Fe2CoCu(110) surface [Pmmm, orthorhombic], slab thickness = 6.2 Å by SevenNet-l3i5 (machine-learned potential) => surface energy per unit area 2.16 J/m^2
Li [Im-3m] by LDA (VWN) => electronic DOS in a window of about ±0.4 eV centered on the Fermi energy 0.499 states/eV per atom
Ag8S3O [F-43m, cubic] by DFT-PBEsol => mh* (harmonic average over directions) 0.502 m₀, maximum zone-centre vibrational frequency of the computational cell 437.1 cm^-1
Ag2Cd [Immm], (110) surface, 9.8 Å film by DFT-r2SCAN (remark: doubtful: it includes the strain energy of another functional's geometry) => surface energy per unit area 0.82 J/m^2
Mo3GeSi5 [Cm, monoclinic] by DFT-PBEsol => electronic DOS in a window of about ±0.4 eV centered on the Fermi energy 0.140 states/eV per atom
CsCdBr3 [P63/mmc], (10-10) surface, 19.8 Å film by DFT-r2SCAN => E_vac − E_CBM 2.42 eV
WS2, neutral vacancy on the sulfur sublattice (V_S) in a sheet, 36 atoms/cell by GFN1-xTB (tight binding) => calculated widest DOS gap near the Fermi level EF 1.432 eV, calculated E_gap (HOMO-LUMO) 1.432 eV
HfTa2Si6, thin (001)-oriented layer, thickness ≈ 13 Å, indexed as {0001} in the underlying hexagonal cell, Pt substituted for the outermost Si by DFT-PBEsol => average nearest-neighbour interatomic distance 2.601 angstrom, geometric thickness (center to center of the outermost atoms) 11.29 angstrom, distance from a substituted site to the nearest host atom in the film 2.651 angstrom
fluorite-type SrCl2 [Fm-3m], (110) surface, 12.2 Å film by SevenNet-l3i5+D3(BJ) (machine-learned potential) => surface energy per unit area 0.39 J/m^2
AlBr3 [C2/m], sheet, 1 layer by HSE06@PBE => ionization potential 7.80 eV
AlN [Fm-3m], Ga substituting for Al, 1 in 27 by DFT-PBE => substitution energy 2.77 eV
NaFeAs, thin (100)-oriented layer, thickness t ≈ 14 Å (ordered-cell indices), Pb substitution at the outermost As sites by DFT-PBEsol (remark: doubtful: the cells may be in different spin or electronic states, so their differences needn't come from the stated change) => magnetization M 0.28 μ_B/atom
Sn2SSe(11-20) surface [R-3m, rhombohedral], slab thickness = 8.4 Å by DFT-PBE => ionization potential 4.62 eV
ZrSeS2 [Pm, monoclinic], 2D slab, 2L by DFT (LDA) (remark: doubtful) => ionization potential 5.86 eV
TiNiSi4(11-20) surface [R-3m, rhombohedral], slab thickness = 5.5 Å by DFT-PBE => work function φ 4.62 eV
LiOH [P4/nmm, tetragonal], 2D slab, 3L by r²SCAN+D3(BJ) => geometric thickness (center to center of the outermost atoms) 11.90 angstrom, average interlayer spacing 4.146 angstrom